Calculated properties

Q: What does r2SCAN meta-GGA give for AcCoIrO6 (P312)?
A: The near-EF spin polarization is -22.39 % and the highest spin magnetic moment among all atomic sites is 1.299 μ_B.

Q: What does r2SCAN meta-GGA give for F6LiRu (P312)?
A: The unit-cell parameter a is 4.837 Å and the lattice constant c is 4.577 Å.

Q: What does r²SCAN+D3(BJ)-ATM give for Ca5Pd2 (C2/c)?
A: The mean atomic volume is 29.5 A^3/atom.

Task: estimate the HSE06 hybrid DFT result for the (010) face of NiSe4V2 (C2/m) (5.0 Å film).
Answer: N(E) within ~0.2 eV of EF 0.368 states/eV per atom

Task: estimate the GGA-PBEsol result for Y3Rh2AgIn3 (P-62m).
Answer: N(E) within ~0.4 eV of EF 0.596 states/eV per atom

Q: What does GGA-PBEsol give for Co4Ir3 (I4/mmm)?
A: The bulk modulus B0 is 277 GPa.

Q: What does SevenNet-l3i5 (machine-learned potential) give for ordered Sc2Al0.5In0.5Si2 (P4/m)?
A: The E_f is -0.65 eV per atom.

Task: estimate the r²SCAN-L result for Ca2Cu4SiGe (P-3m1).
Answer: N(E) within ~0.2 eV of EF 0.345 states/eV per atom

Q: What does r2SCAN meta-GGA give for the (010) face of Ba2O2S2Si (P21/m) (12.1 Å film)?
A: The VBM depth below vacuum is 5.59 eV.

Task: estimate the DFT-LDA result for a neutral Al monovacancy (V_{Al}) (site 1 of 4) in ordered AlP0.25As0.75 (R3m) (32-atom cell) (remark: doubtful).
Answer: total magnetic moment per cell 0.153 μ_B and highest spin magnetic moment among all atomic sites 0.022 μ_B

Task: estimate the r²SCAN+SOC result for the (010) surface of Cu2SnS3 (Imm2) (11.4 Å film).
Answer: theoretical electronic band gap 0.15 eV

Task: estimate the HSE12 result for the (110) face of PoSn (F-43m) (5.1 Å film).
Answer: theoretical electronic band gap 1.56 eV

Task: estimate the DFT-LDA result for Li substituting for K in RbKHgTe (F-43m) (1 in 8) (remark: doubtful: it includes the strain energy of another functional's geometry).
Answer: substitutional energy 0.48 eV

Q: What does HSEsol give for the (110) face of BaBr2O6 (C2/c) (12.3 Å film)?
A: The electron affinity χ is 1.94 eV.

Task: estimate the r²SCAN+SOC result for a neutral W monovacancy (V_{W}) (site 2 of 3) in NbTa2W5 (Pmm2) (32-atom cell, from the pure elements) (remark: doubtful: it includes the strain energy of another functional's geometry).
Answer: E_f 3.95 eV

Task: estimate the r2SCAN meta-GGA result for TiCrIrZn (F-43m).
Answer: N(E) within ~0.2 eV of EF 0.080 states/eV per atom, near-EF spin polarization 65.50 %, G_VRH 95.10 GPa, E_Hill 243.5 GPa, stiffness matrix element C11 260.8 GPa and stiffness matrix element C12 146.8 GPa

Task: estimate the PET-MAD-S 1.6 (machine-learned potential) result for BiTi (P213).
Answer: E_f -0.19 eV per atom

Q: What does r2SCAN meta-GGA give for the (100) face of MoNi2Si2 (P4/mbm) (13.4 Å film)?
A: The workfunction is 5.19 eV.

Task: estimate the BEEF-vdW result for Lu substituting for Y in YIr2GaSi (P4/nmm) (1 in 8).
Answer: N(E) within ~0.4 eV of EF 0.470 states/eV per atom

Task: estimate the OFR2 result for GaHf5Sb3 (P63/mcm).
Answer: N(E) within ~0.4 eV of EF 0.406 states/eV per atom

Task: estimate the PET-OMat-S (machine-learned potential) result for LiAgCdGeSe3Te (P1).
Answer: E_mix (ref. Li2CdGeSe3Te and Ag2CdGeSe3Te, both Cm) -0.468 meV per atom

Q: What does SG4 give for a neutral Sb vacancy (site 4 of 4) in FeNiSb6 (C2/m) (32-atom cell)?
A: The theoretical E_LUMO − E_HOMO is 0.000 eV.

Q: What does TASK give for a Br substitutional on O (Br_{O}) in spinel magnesium orthogermanate (1 in 32)?
A: The total magnetic moment per cell is 1 μ_B and the highest spin magnetic moment among all atomic sites is 0.334 μ_B.

Q: What does r²SCAN+D3(BJ) give for an atomically thin sheet of BiSbSe2Te (P21/m) (1 layer)?
A: The E_f is -0.21 eV per atom.

Q: What does PET-OMat-S (machine-learned potential) give for a Zn substitutional on Pd (Zn_{Pd}) (11-fold site) in Ca2GaPd6 (C2/m) (1 in 24)?
A: The substitutional energy is -0.19 eV.

Task: estimate the r2SCAN meta-GGA result for a neutral Ca-on-Bi antisite defect (Ca_{Bi}) (site 2 of 2) in Bi2CaO6Ru (R3) (30-atom cell).
Answer: average outward displacement of the defect's nearest neighbors 0.028 Å and maximum atomic displacement in the host lattice 0.092 Å

Q: What does r²SCAN+SOC give for a Zn substitutional on Ga (Zn_{Ga}) in BGaRu2 (P21/m) (1 in 8)?
A: The N(E) within ~0.4 eV of EF is 0.382 states/eV per atom.

Q: What does r²SCAN+D3(BJ) give for the (11-20) face of ordered CaZnSi0.5Ge0.5 (P-6m2) (4.2 Å film)?
A: The VBM depth below vacuum is 3.24 eV.

Task: estimate the HISS result for the (10-10) surface of CaAg2Ga (R-3m) (5.2 Å film) (remark: doubtful).
Answer: N(E) within ~0.2 eV of EF 0.383 states/eV per atom

Task: estimate the r2SCAN meta-GGA result for the (100) surface of BaSrCdAs2 (Cmc21) (9.0 Å film).
Answer: theoretical electronic band gap 0.90 eV

Q: What does SevenNet-l3i5 (machine-learned potential) give for ordered Hf3Te0.75S0.25 (P1) (remark: doubtful)?
A: The E_mix (ref. Hf3Te and Hf3S, both I-4) is 0.540 meV per atom.

Task: estimate the PET-MAD-S 1.6+D3(BJ) (machine-learned potential) result for an As substitutional on Bi (As_{Bi}) in anti-Ruddlesden–Popper Bi2Ca4O (1 in 10).
Answer: substitutional energy -0.66 eV